Calculated properties

We ran SCAN on rhombohedral SbSiTe3 (R-3) and found that its total magnetic moment per atom is 0.00 μB per atom. We ran r2SCAN+rVV10 on AgAu5Se3 (Imma) and found that its total magnetic moment per atom is 0.00 μB per atom. We ran r²SCAN on hexagonal VTiB4 (P6/mmm) and found that its total magnetic moment per atom is 0.00 μB per atom. When Ti4Co2Pd3Sn4 (P42/nmc) is calculated with r²SCAN (remark: the magnetic order is undecided), the total magnetic moment per atom is 0.16 μB per atom. When triclinic Al2Ge2O7 (P1) is calculated with GGA-PBEsol, the total magnetic moment per atom is 0.00 μB per atom. When monoclinic Mo2TaC2 (C2/m) is calculated with r²SCAN, the total magnetic moment per atom is 0.00 μB per atom. When orthorhombic Cu2OCl2 (Fddd) is calculated with r2SCAN+U, the total magnetic moment per atom is 0.00 μB per atom. We ran r2SCAN+rVV10 on tetragonal SnMgLa2Te6 (P4/nmm) and found that its total magnetic moment per atom is 0.00 μB per atom. We ran r²SCAN on hexagonal Ga3Ni4Mn3La2 (P6/mmm) and found that its total magnetic moment per atom is 0.00 μB per atom. When orthorhombic CuO (copper(II) oxide) (Cccm) is calculated with HSE, the total magnetic moment per atom is 0.00 μB per atom. When Mn2Co2C (P4/mmm) is calculated with r²SCAN, the total magnetic moment per atom is 0.85 μB per atom. We ran r2SCAN+rVV10 on ZnGa2SiS6 (C2) and found that its total magnetic moment per atom is 0.00 μB per atom. When monoclinic NbOF (P2/m) is calculated with r²SCAN (remark: the magnetic order is undecided), the total magnetic moment per atom is 0.00 μB per atom. We ran r²SCAN on Nb2Cu2B (C2/c) and found that its total magnetic moment per atom is 0.00 μB per atom. We ran r²SCAN on orthorhombic ZrCu2O5 (Fdd2) and found that its total magnetic moment per atom is 0.00 μB per atom. When monoclinic VB2O4 (P21) is calculated with r2SCAN+U, the total magnetic moment per atom is 0.00 μB per atom. When ZrTi2Mn3 (R3m) is calculated with r²SCAN, the total magnetic moment per atom is 0.73 μB per atom. We ran r2SCAN+U on TiGeMoO6 (Pc) (remark: the magnetic order is undecided) and found that its total magnetic moment per atom is 0.22 μB per atom. When monoclinic WTl2Se4 (C2) is calculated with r²SCAN, the total magnetic moment per atom is 0.00 μB per atom. When TiCrSn4 (F222) is calculated with r²SCAN, the total magnetic moment per atom is 0.00 μB per atom. When Cu3NiO4 (P-1) is calculated with r2SCAN+U, the total magnetic moment per atom is 0.00 μB per atom. We ran r²SCAN on O'-form phosphorus(V) oxide and found that its total magnetic moment per atom is 0.00 μB per atom. When cubic CoMoMg (F-43m) is calculated with r²SCAN, the total magnetic moment per atom is 0.00 μB per atom. We ran r²SCAN on rhombohedral InNiCu2 (R3m) and found that its total magnetic moment per atom is 0.00 μB per atom.